{"compound": "beta-Si3N4", "system": "substitutional Fe impurity at the Si site, charge state -2, 4 unpaired electrons, free-carrier scattering neglected, defect concentration 1 × 10²⁰ cm⁻³", "method": "HSE06 (partly with r2SCAN force constants) + T-matrix and Boltzmann transport", "remark": "the same calculation in r2SCAN missed its lab check on dopants that give free carriers; leaves out scattering by the defect's spin or reorientation; this method makes the pure crystal's conductivity far too high", "⟨τ_ph-def⁻¹⟩ at 2 THz (mass difference only) [ns⁻¹]": 0.14, "⟨τ_ph-def⁻¹⟩ at 3 THz (mass difference only) [ns⁻¹]": 1.0, "⟨τ_ph-def⁻¹⟩ at 4 THz (mass difference only) [ns⁻¹]": 2.9, "⟨τ_ph-def⁻¹⟩ at 6 THz (mass difference only) [ns⁻¹]": 29, "⟨τ_ph-def⁻¹⟩ at 8 THz (mass difference only) [ns⁻¹]": 45, "⟨τ_ph-def⁻¹⟩ at 12 THz (mass difference only) [ns⁻¹]": 34}
{"compound": "zinc-blende AlAs", "space_group": "F-43m", "system": "N on As's site, neutral, 1e20 defects/cm³", "method": "PBEsol (partly with r2SCAN force constants) + T-matrix and Boltzmann transport", "remark": "the same calculation in r2SCAN missed its lab check", "⟨τ_ph-def⁻¹⟩ at 0.5 THz (mass difference only) [ns⁻¹]": 0.013, "⟨τ_ph-def⁻¹⟩ at 1 THz (mass difference only) [ns⁻¹]": 0.21, "⟨τ_ph-def⁻¹⟩ at 1.5 THz (mass difference only) [ns⁻¹]": 1.1, "⟨τ_ph-def⁻¹⟩ at 2 THz (mass difference only) [ns⁻¹]": 4.5, "⟨τ_ph-def⁻¹⟩ at 3 THz (mass difference only) [ns⁻¹]": 36, "⟨τ_ph-def⁻¹⟩ at 4 THz (mass difference only) [ns⁻¹]": 83}
{"compound": "alpha-Al2O3", "space_group": "R-3c, #167", "system": "substitutional Co impurity at the Al site, charge state 0, 1×10²⁰ defects per cm³", "method": "HSE06 (partly with r2SCAN force constants) + T-matrix and Boltzmann transport", "remark": "the same calculation in r2SCAN missed its lab check", "⟨τ_ph-def⁻¹⟩ at 2 THz (mass difference only) [ns⁻¹]": 0.12, "⟨τ_ph-def⁻¹⟩ at 3 THz (mass difference only) [ns⁻¹]": 0.73, "⟨τ_ph-def⁻¹⟩ at 4 THz (mass difference only) [ns⁻¹]": 3.3, "⟨τ_ph-def⁻¹⟩ at 6 THz (mass difference only) [ns⁻¹]": 58, "⟨τ_ph-def⁻¹⟩ at 8 THz (mass difference only) [ns⁻¹]": 76, "⟨τ_ph-def⁻¹⟩ at 12 THz (mass difference only) [ns⁻¹]": 34}
{"compound": "diamond cubic Si", "space_group": "Fd-3m", "system": "Te on Si's site, charge +1, 1 unpaired electron, no free-carrier scattering, 1e20 defects/cm³", "method": "HSE06 (partly with r2SCAN force constants) + T-matrix and Boltzmann transport", "remark": "the same calculation in r2SCAN missed its lab check on dopants that give free carriers; leaves out scattering by the defect's spin or reorientation; from a small supercell, whose images affect the defect strongly", "⟨τ_ph-def⁻¹⟩ at 1 THz (mass difference only) [ns⁻¹]": 0.39, "⟨τ_ph-def⁻¹⟩ at 1.5 THz (mass difference only) [ns⁻¹]": 2.8, "⟨τ_ph-def⁻¹⟩ at 2 THz (mass difference only) [ns⁻¹]": 16, "⟨τ_ph-def⁻¹⟩ at 3 THz (mass difference only) [ns⁻¹]": 330, "⟨τ_ph-def⁻¹⟩ at 4 THz (mass difference only) [ns⁻¹]": 87, "⟨τ_ph-def⁻¹⟩ at 6 THz (mass difference only) [ns⁻¹]": 63}
{"compound": "ZnInGaO4", "space_group": "R3m, #160", "system": "substitutional Cr impurity at the In site, ordered configuration, charge state 0, spin S = 3/2, n_def = 1 × 10²⁰ cm⁻³", "method": "HSE06 (partly with r2SCAN force constants) + T-matrix and Boltzmann transport", "remark": "the same calculation in r2SCAN missed its lab check; leaves out scattering by the defect's spin or reorientation; the real, disordered material conducts heat much less well", "⟨τ_ph-def⁻¹⟩ at 0.5 THz (mass difference only) [ns⁻¹]": 0.0042, "⟨τ_ph-def⁻¹⟩ at 1 THz (mass difference only) [ns⁻¹]": 0.064, "⟨τ_ph-def⁻¹⟩ at 1.5 THz (mass difference only) [ns⁻¹]": 0.33, "⟨τ_ph-def⁻¹⟩ at 2 THz (mass difference only) [ns⁻¹]": 0.86, "⟨τ_ph-def⁻¹⟩ at 3 THz (mass difference only) [ns⁻¹]": 11, "⟨τ_ph-def⁻¹⟩ at 4 THz (mass difference only) [ns⁻¹]": 15}
{"compound": "4H-SiC", "system": "substitutional Co impurity at the Si site, 4H polytype, hexagonal silicon site, q = -2, 3 unpaired spins, without phonon-carrier scattering, defect density 1e20 cm⁻³", "method": "r2SCAN + T-matrix and Boltzmann transport", "remark": "this method missed its lab check on dopants that give free carriers; leaves out scattering by the defect's spin or reorientation", "⟨τ_ph-def⁻¹⟩ at 2 THz (mass difference only) [ns⁻¹]": 0.094, "⟨τ_ph-def⁻¹⟩ at 3 THz (mass difference only) [ns⁻¹]": 0.56, "⟨τ_ph-def⁻¹⟩ at 4 THz (mass difference only) [ns⁻¹]": 2.3, "⟨τ_ph-def⁻¹⟩ at 6 THz (mass difference only) [ns⁻¹]": 30, "⟨τ_ph-def⁻¹⟩ at 8 THz (mass difference only) [ns⁻¹]": 120, "⟨τ_ph-def⁻¹⟩ at 12 THz (mass difference only) [ns⁻¹]": 49}
{"compound": "α-BeO", "system": "substitutional Cl impurity at the O site, 1E20 defects/cc, defect charge +1, free-carrier scattering off", "method": "r2SCAN + T-matrix and Boltzmann transport", "remark": "this method missed its lab check on dopants that give free carriers", "⟨τ_ph-def⁻¹⟩ at 3 THz (mass difference only) [ns⁻¹]": 0.26, "⟨τ_ph-def⁻¹⟩ at 4 THz (mass difference only) [ns⁻¹]": 0.92, "⟨τ_ph-def⁻¹⟩ at 6 THz (mass difference only) [ns⁻¹]": 7.3, "⟨τ_ph-def⁻¹⟩ at 8 THz (mass difference only) [ns⁻¹]": 45, "⟨τ_ph-def⁻¹⟩ at 12 THz (mass difference only) [ns⁻¹]": 47, "⟨τ_ph-def⁻¹⟩ at 16 THz (mass difference only) [ns⁻¹]": 55}
{"compound": "zinc-blende GeSi", "space_group": "F-43m", "system": "N on Ge's site, ordered model, neutral, 1 unpaired electron, N relaxed off the site, 1e20 defects/cm³", "method": "HSE06 (partly with r2SCAN force constants) + T-matrix and Boltzmann transport", "remark": "the same calculation in r2SCAN missed its lab check; leaves out scattering by the defect's spin or reorientation; from a small supercell, whose images affect the defect strongly; the real, disordered material conducts heat much less well", "⟨τ_ph-def⁻¹⟩ at 0.5 THz (mass difference only) [ns⁻¹]": 0.0060, "⟨τ_ph-def⁻¹⟩ at 1 THz (mass difference only) [ns⁻¹]": 0.095, "⟨τ_ph-def⁻¹⟩ at 1.5 THz (mass difference only) [ns⁻¹]": 0.48, "⟨τ_ph-def⁻¹⟩ at 2 THz (mass difference only) [ns⁻¹]": 1.6, "⟨τ_ph-def⁻¹⟩ at 3 THz (mass difference only) [ns⁻¹]": 13, "⟨τ_ph-def⁻¹⟩ at 4 THz (mass difference only) [ns⁻¹]": 55}
{"compound": "zinc-blende InP", "space_group": "F-43m", "system": "Cd on In's site, charge -1, no free-carrier scattering, 1e20 defects/cm³", "method": "PBEsol (partly with r2SCAN force constants) + T-matrix and Boltzmann transport", "remark": "the same calculation in r2SCAN missed its lab check on dopants that give free carriers", "⟨τ_ph-def⁻¹⟩ at 0.5 THz (mass difference only) [ns⁻¹]": 2.7e-05, "⟨τ_ph-def⁻¹⟩ at 1 THz (mass difference only) [ns⁻¹]": 0.00068, "⟨τ_ph-def⁻¹⟩ at 1.5 THz (mass difference only) [ns⁻¹]": 0.010, "⟨τ_ph-def⁻¹⟩ at 2 THz (mass difference only) [ns⁻¹]": 0.055, "⟨τ_ph-def⁻¹⟩ at 3 THz (mass difference only) [ns⁻¹]": 0.0070}
{"compound": "ZnO", "system": "substitutional Zr impurity at the Zn site, 1E20 defects/cc, defect charge +2, free-carrier scattering off", "method": "PBEsol (partly with r2SCAN force constants) + T-matrix and Boltzmann transport", "remark": "the same calculation in r2SCAN missed its lab check on dopants that give free carriers; the change in the bonds probably reaches beyond the atoms calculated; the longest shear waves are probably too slow", "⟨τ_ph-def⁻¹⟩ at 0.5 THz (mass difference only) [ns⁻¹]": 0.0020, "⟨τ_ph-def⁻¹⟩ at 1 THz (mass difference only) [ns⁻¹]": 0.033}
{"compound": "GaN", "system": "substitutional Na impurity at the Ga site, 1E20 defects/cc, defect charge -2, free-carrier scattering off", "method": "HSE06 (partly with r2SCAN force constants) + T-matrix and Boltzmann transport", "remark": "the same calculation in r2SCAN missed its lab check on dopants that give free carriers", "⟨τ_ph-def⁻¹⟩ at 1 THz (mass difference only) [ns⁻¹]": 0.019, "⟨τ_ph-def⁻¹⟩ at 1.5 THz (mass difference only) [ns⁻¹]": 0.093, "⟨τ_ph-def⁻¹⟩ at 2 THz (mass difference only) [ns⁻¹]": 0.29, "⟨τ_ph-def⁻¹⟩ at 3 THz (mass difference only) [ns⁻¹]": 1.4, "⟨τ_ph-def⁻¹⟩ at 4 THz (mass difference only) [ns⁻¹]": 4.7, "⟨τ_ph-def⁻¹⟩ at 6 THz (mass difference only) [ns⁻¹]": 36}
{"compound": "cubic BAs", "system": "substitutional N impurity at the As site, 1E20 defects/cm3, defect charge -1 e, 1 unpaired e⁻, N relaxed away from the ideal site, free-carrier scattering not included", "method": "PBEsol (partly with r2SCAN force constants) + T-matrix and Boltzmann transport", "remark": "the same calculation in r2SCAN missed its lab check on dopants that give free carriers; leaves out scattering by the defect's spin or reorientation; from a small supercell, whose images affect the defect strongly", "⟨τ_ph-def⁻¹⟩ at 1.5 THz (mass difference only) [ns⁻¹]": 0.15, "⟨τ_ph-def⁻¹⟩ at 2 THz (mass difference only) [ns⁻¹]": 0.47, "⟨τ_ph-def⁻¹⟩ at 3 THz (mass difference only) [ns⁻¹]": 2.3, "⟨τ_ph-def⁻¹⟩ at 4 THz (mass difference only) [ns⁻¹]": 8.6, "⟨τ_ph-def⁻¹⟩ at 6 THz (mass difference only) [ns⁻¹]": 48, "⟨τ_ph-def⁻¹⟩ at 8 THz (mass difference only) [ns⁻¹]": 52}
{"compound": "MgO", "system": "substitutional Co impurity at the Mg site, 1E20 defects/cc, defect charge +1, free-carrier scattering off", "method": "r2SCAN + T-matrix and Boltzmann transport", "remark": "this method missed its lab check on dopants that give free carriers", "⟨τ_ph-def⁻¹⟩ at 2 THz (mass difference only) [ns⁻¹]": 0.22, "⟨τ_ph-def⁻¹⟩ at 3 THz (mass difference only) [ns⁻¹]": 1.5, "⟨τ_ph-def⁻¹⟩ at 4 THz (mass difference only) [ns⁻¹]": 8.0, "⟨τ_ph-def⁻¹⟩ at 6 THz (mass difference only) [ns⁻¹]": 150, "⟨τ_ph-def⁻¹⟩ at 8 THz (mass difference only) [ns⁻¹]": 41, "⟨τ_ph-def⁻¹⟩ at 12 THz (mass difference only) [ns⁻¹]": 18}
{"compound": "zinc-blende GaP", "space_group": "F-43m", "system": "H on P's site, charge +2, H relaxed off the site, no free-carrier scattering, 1e20 defects/cm³", "method": "HSE06 (partly with r2SCAN force constants) + T-matrix and Boltzmann transport", "remark": "the same calculation in r2SCAN missed its lab check on dopants that give free carriers; rough, as an atom is too loosely held to be harmonic", "⟨τ_ph-def⁻¹⟩ at 0.5 THz (mass difference only) [ns⁻¹]": 0.0016, "⟨τ_ph-def⁻¹⟩ at 1 THz (mass difference only) [ns⁻¹]": 0.026, "⟨τ_ph-def⁻¹⟩ at 1.5 THz (mass difference only) [ns⁻¹]": 0.14, "⟨τ_ph-def⁻¹⟩ at 2 THz (mass difference only) [ns⁻¹]": 0.51, "⟨τ_ph-def⁻¹⟩ at 3 THz (mass difference only) [ns⁻¹]": 4.5}
{"compound": "corundum-type Ga2O3", "system": "substitutional P impurity at the Ga site, charge state 0, 1×10²⁰ defects per cm³", "method": "HSE06 (partly with r2SCAN force constants) + T-matrix and Boltzmann transport", "remark": "the same calculation in r2SCAN missed its lab check", "⟨τ_ph-def⁻¹⟩ at 1.5 THz (mass difference only) [ns⁻¹]": 0.074, "⟨τ_ph-def⁻¹⟩ at 2 THz (mass difference only) [ns⁻¹]": 0.24, "⟨τ_ph-def⁻¹⟩ at 3 THz (mass difference only) [ns⁻¹]": 1.4, "⟨τ_ph-def⁻¹⟩ at 4 THz (mass difference only) [ns⁻¹]": 7.1, "⟨τ_ph-def⁻¹⟩ at 6 THz (mass difference only) [ns⁻¹]": 29, "⟨τ_ph-def⁻¹⟩ at 8 THz (mass difference only) [ns⁻¹]": 38}
{"compound": "InAs", "system": "substitutional Zr impurity at the In site, 1E20 defects/cc, defect charge +1, free-carrier scattering off", "method": "PBEsol (partly with r2SCAN force constants) + T-matrix and Boltzmann transport", "remark": "the same calculation in r2SCAN missed its lab check on dopants that give free carriers; the host's gap nearly or wholly closes in this functional", "⟨τ_ph-def⁻¹⟩ at 0.5 THz (mass difference only) [ns⁻¹]": 0.0033, "⟨τ_ph-def⁻¹⟩ at 1 THz (mass difference only) [ns⁻¹]": 0.10, "⟨τ_ph-def⁻¹⟩ at 1.5 THz (mass difference only) [ns⁻¹]": 2.5, "⟨τ_ph-def⁻¹⟩ at 2 THz (mass difference only) [ns⁻¹]": 3.0}
{"compound": "Ge", "system": "W on a lattice site, neutral defect with 2 unpaired electrons, concentration 1 × 10²⁰ cm⁻³", "method": "r2SCAN + T-matrix and Boltzmann transport", "remark": "this method missed its lab check; leaves out scattering by the defect's spin or reorientation", "⟨τ_ph-def⁻¹⟩ at 0.5 THz (mass difference only) [ns⁻¹]": 0.027, "⟨τ_ph-def⁻¹⟩ at 1 THz (mass difference only) [ns⁻¹]": 0.62, "⟨τ_ph-def⁻¹⟩ at 1.5 THz (mass difference only) [ns⁻¹]": 8.3, "⟨τ_ph-def⁻¹⟩ at 2 THz (mass difference only) [ns⁻¹]": 58, "⟨τ_ph-def⁻¹⟩ at 3 THz (mass difference only) [ns⁻¹]": 22, "⟨τ_ph-def⁻¹⟩ at 4 THz (mass difference only) [ns⁻¹]": 8.6}
{"compound": "cubic AlP", "system": "substitutional As impurity at the Al site, charge state 0, 1×10²⁰ defects per cm³", "method": "r2SCAN + T-matrix and Boltzmann transport", "remark": "this method missed its lab check", "⟨τ_ph-def⁻¹⟩ at 1 THz (mass difference only) [ns⁻¹]": 0.12, "⟨τ_ph-def⁻¹⟩ at 1.5 THz (mass difference only) [ns⁻¹]": 0.77, "⟨τ_ph-def⁻¹⟩ at 2 THz (mass difference only) [ns⁻¹]": 3.7, "⟨τ_ph-def⁻¹⟩ at 3 THz (mass difference only) [ns⁻¹]": 78, "⟨τ_ph-def⁻¹⟩ at 4 THz (mass difference only) [ns⁻¹]": 72, "⟨τ_ph-def⁻¹⟩ at 6 THz (mass difference only) [ns⁻¹]": 40}
{"compound": "zinc blende BP", "system": "substitutional Cl impurity at the P site, 1E20 defects/cc, defect charge +2, free-carrier scattering off", "method": "PBEsol (partly with r2SCAN force constants) + T-matrix and Boltzmann transport", "remark": "the same calculation in r2SCAN missed its lab check on dopants that give free carriers; from a small supercell, whose images affect the defect strongly", "⟨τ_ph-def⁻¹⟩ at 1.5 THz (mass difference only) [ns⁻¹]": 0.00080, "⟨τ_ph-def⁻¹⟩ at 2 THz (mass difference only) [ns⁻¹]": 0.0026, "⟨τ_ph-def⁻¹⟩ at 3 THz (mass difference only) [ns⁻¹]": 0.015, "⟨τ_ph-def⁻¹⟩ at 4 THz (mass difference only) [ns⁻¹]": 0.056, "⟨τ_ph-def⁻¹⟩ at 6 THz (mass difference only) [ns⁻¹]": 0.61, "⟨τ_ph-def⁻¹⟩ at 8 THz (mass difference only) [ns⁻¹]": 2.7}
{"compound": "diamond (C)", "system": "Gd on a lattice site, 1E20 defects/cc, defect charge -1, free-carrier scattering off", "method": "PBEsol (partly with r2SCAN force constants) + T-matrix and Boltzmann transport", "remark": "the same calculation in r2SCAN missed its lab check on dopants that give free carriers; from a small supercell, whose images affect the defect strongly", "⟨τ_ph-def⁻¹⟩ at 4 THz (mass difference only) [ns⁻¹]": 17, "⟨τ_ph-def⁻¹⟩ at 6 THz (mass difference only) [ns⁻¹]": 820, "⟨τ_ph-def⁻¹⟩ at 8 THz (mass difference only) [ns⁻¹]": 330, "⟨τ_ph-def⁻¹⟩ at 12 THz (mass difference only) [ns⁻¹]": 78, "⟨τ_ph-def⁻¹⟩ at 16 THz (mass difference only) [ns⁻¹]": 56, "⟨τ_ph-def⁻¹⟩ at 24 THz (mass difference only) [ns⁻¹]": 80}
{"compound": "baddeleyite-type HfO2", "system": "substitutional Na impurity at the Hf site, 1E20 defects/cc, defect charge -3, free-carrier scattering off", "method": "HSE06 (partly with r2SCAN force constants) + T-matrix and Boltzmann transport", "remark": "the same calculation in r2SCAN missed its lab check on dopants that give free carriers; the host's anharmonic force constants fit less well than usual", "⟨τ_ph-def⁻¹⟩ at 1.5 THz (mass difference only) [ns⁻¹]": 0.74, "⟨τ_ph-def⁻¹⟩ at 2 THz (mass difference only) [ns⁻¹]": 2.2, "⟨τ_ph-def⁻¹⟩ at 3 THz (mass difference only) [ns⁻¹]": 13, "⟨τ_ph-def⁻¹⟩ at 4 THz (mass difference only) [ns⁻¹]": 37, "⟨τ_ph-def⁻¹⟩ at 6 THz (mass difference only) [ns⁻¹]": 51, "⟨τ_ph-def⁻¹⟩ at 8 THz (mass difference only) [ns⁻¹]": 19}
{"compound": "AlSb", "system": "substitutional Ge impurity at the Al site, 1E20 defects/cc, defect charge +1, free-carrier scattering off", "method": "r2SCAN + T-matrix and Boltzmann transport", "remark": "this method missed its lab check on dopants that give free carriers", "⟨τ_ph-def⁻¹⟩ at 0.5 THz (mass difference only) [ns⁻¹]": 0.0099, "⟨τ_ph-def⁻¹⟩ at 1 THz (mass difference only) [ns⁻¹]": 0.23, "⟨τ_ph-def⁻¹⟩ at 1.5 THz (mass difference only) [ns⁻¹]": 3.4, "⟨τ_ph-def⁻¹⟩ at 2 THz (mass difference only) [ns⁻¹]": 12, "⟨τ_ph-def⁻¹⟩ at 3 THz (mass difference only) [ns⁻¹]": 7.0}
{"compound": "bixbyite In2O3", "system": "substitutional C impurity at the O site, q = -1, S = 1/2, n_def = 1 × 10²⁰ cm⁻³, no scattering by free electrons or holes", "method": "r2SCAN + T-matrix and Boltzmann transport", "remark": "this method missed its lab check on dopants that give free carriers; leaves out scattering by the defect's spin or reorientation; the change in the bonds probably reaches beyond the atoms calculated", "⟨τ_ph-def⁻¹⟩ at 0.5 THz (mass difference only) [ns⁻¹]": 1.9e-05, "⟨τ_ph-def⁻¹⟩ at 1 THz (mass difference only) [ns⁻¹]": 0.00028, "⟨τ_ph-def⁻¹⟩ at 1.5 THz (mass difference only) [ns⁻¹]": 0.0014, "⟨τ_ph-def⁻¹⟩ at 2 THz (mass difference only) [ns⁻¹]": 0.0041, "⟨τ_ph-def⁻¹⟩ at 3 THz (mass difference only) [ns⁻¹]": 0.015, "⟨τ_ph-def⁻¹⟩ at 4 THz (mass difference only) [ns⁻¹]": 0.018}
{"compound": "GaSb", "system": "substitutional Si impurity at the Ga site, 1E20 defects/cc, defect charge +1, free-carrier scattering off", "method": "r2SCAN + T-matrix and Boltzmann transport", "remark": "this method missed its lab check on dopants that give free carriers", "⟨τ_ph-def⁻¹⟩ at 0.5 THz (mass difference only) [ns⁻¹]": 0.0066, "⟨τ_ph-def⁻¹⟩ at 1 THz (mass difference only) [ns⁻¹]": 0.14, "⟨τ_ph-def⁻¹⟩ at 1.5 THz (mass difference only) [ns⁻¹]": 1.8, "⟨τ_ph-def⁻¹⟩ at 2 THz (mass difference only) [ns⁻¹]": 8.8, "⟨τ_ph-def⁻¹⟩ at 3 THz (mass difference only) [ns⁻¹]": 1.3}
{"compound": "BN", "space_group": "F-43m, #216", "system": "substitutional Sb impurity at the B site, q = +1, S = 1/2, n_def = 1 × 10²⁰ cm⁻³, no scattering by free electrons or holes", "method": "PBEsol (partly with r2SCAN force constants) + T-matrix and Boltzmann transport", "remark": "the same calculation in r2SCAN missed its lab check on dopants that give free carriers; leaves out scattering by the defect's spin or reorientation; from a small supercell, whose images affect the defect strongly", "⟨τ_ph-def⁻¹⟩ at 3 THz (mass difference only) [ns⁻¹]": 3.0, "⟨τ_ph-def⁻¹⟩ at 4 THz (mass difference only) [ns⁻¹]": 16, "⟨τ_ph-def⁻¹⟩ at 6 THz (mass difference only) [ns⁻¹]": 700, "⟨τ_ph-def⁻¹⟩ at 8 THz (mass difference only) [ns⁻¹]": 230, "⟨τ_ph-def⁻¹⟩ at 12 THz (mass difference only) [ns⁻¹]": 64, "⟨τ_ph-def⁻¹⟩ at 16 THz (mass difference only) [ns⁻¹]": 60}
{"compound": "AlN", "system": "substitutional P impurity at the N site, charge state 0, 1×10²⁰ defects per cm³", "method": "HSE06 (partly with r2SCAN force constants) + T-matrix and Boltzmann transport", "remark": "the same calculation in r2SCAN missed its lab check", "⟨τ_ph-def⁻¹⟩ at 2 THz (mass difference only) [ns⁻¹]": 0.047, "⟨τ_ph-def⁻¹⟩ at 3 THz (mass difference only) [ns⁻¹]": 0.25, "⟨τ_ph-def⁻¹⟩ at 4 THz (mass difference only) [ns⁻¹]": 0.90, "⟨τ_ph-def⁻¹⟩ at 6 THz (mass difference only) [ns⁻¹]": 7.1, "⟨τ_ph-def⁻¹⟩ at 8 THz (mass difference only) [ns⁻¹]": 20, "⟨τ_ph-def⁻¹⟩ at 12 THz (mass difference only) [ns⁻¹]": 12}
{"compound": "rutile GeO2", "system": "substitutional N impurity at the O site, 1E20 defects/cc, defect charge -1, free-carrier scattering off", "method": "HSE06 (partly with r2SCAN force constants) + T-matrix and Boltzmann transport", "remark": "the same calculation in r2SCAN missed its lab check on dopants that give free carriers", "⟨τ_ph-def⁻¹⟩ at 1.5 THz (mass difference only) [ns⁻¹]": 0.00011, "⟨τ_ph-def⁻¹⟩ at 2 THz (mass difference only) [ns⁻¹]": 0.00034, "⟨τ_ph-def⁻¹⟩ at 3 THz (mass difference only) [ns⁻¹]": 0.0016, "⟨τ_ph-def⁻¹⟩ at 4 THz (mass difference only) [ns⁻¹]": 0.0043, "⟨τ_ph-def⁻¹⟩ at 6 THz (mass difference only) [ns⁻¹]": 0.027, "⟨τ_ph-def⁻¹⟩ at 8 THz (mass difference only) [ns⁻¹]": 0.21}